Crystal  Symmetry  System  Theory  Remark  Result
HfZrGe<sub>2</sub>O<sub>8</sub>  I-4m2, tetragonal  under biaxial strain of +0.8% in the (100) plane  DFT-PBEsol  without LO-TO splitting  maximum zone-center phonon frequency (no LO-TO splitting) 874 cm-1
Sc<sub>3</sub>ZnAlIn  I4/mmm, tetragonal  -  PET-MAD-S 1.6 (machine-learned potential)  -  E<sub>f</sub> -0.48 eV per atom
TiSn<sub>3</sub>S<sub>6</sub>Te<sub>2</sub>  P3m1, trigonal  uniaxial [11-20] strain of -3%  vdW-DF-cx  -  D(E) averaged from about 0.4 eV below to about 0.4 eV above E<sub>F</sub> 0.315 states/eV per atom
GeSi<sub>7</sub>  P3m1, trigonal  -1.5% biaxial strain parallel to (10-10), zero out-of-plane strain  OFR2  -  energy difference ΔE with respect to the unstrained lattice 7.275 meV/atom; mean biaxial stress (tension positive) -3.760 GPa
Pb<sub>5</sub>S<sub>2</sub>Te<sub>3</sub>  C2/m, monoclinic  -  B3LYP  -  calculated E<sub>g</sub> (direct) 1.537 eV
CaAg<sub>2</sub>Sn  P4/mmm, tetragonal  -  DFT (LDA)  -  volume 20.5 Å³ per atom
BaCd<sub>2</sub>AuZn  I4mm, tetragonal  at the lattice parameters of BaMg<sub>2</sub>AuZn  HISS  -  D(E) averaged from about 0.2 eV below to about 0.2 eV above E<sub>F</sub> 0.510 states/eV per atom
AuYTe<sub>2</sub>  R3m, rhombohedral  -  vdW-DF-C09  -  softest optical mode frequency at q = 0 (negative if unstable) 21.60 cm-1
NiSnO<sub>3</sub>  R-3, rhombohedral  -  PBEsol+DMFT  -  max. long-lived d moment (PM state) 1.887 μ_B; largest instantaneous d-shell magnetic moment 1.919 μ_B
Y<sub>3</sub>Co<sub>2</sub>Ga  P4/mmm, tetragonal  under biaxial strain of -0.75% in the (001) plane  DFT-PBEsol  -  softest optical mode frequency at q = 0 (negative if unstable) 67.52 cm-1
CdSnN2  I-42d  -  DFT (r2SCAN)  -  volumetric mass density 6.897 g/cm^3; mean distance to the closest neighbouring atom 2.119 angstrom; a-axis lattice constant 5.080 angstrom; unit cell dimension c 9.672 angstrom; average nearest-neighbor distance at the 4-coordinate Sn site 2.068 angstrom
Ba<sub>2</sub>LaTaO<sub>6</sub>  C2/m, monoclinic  -  WC  -  E<sub>f</sub> -3.28 eV per atom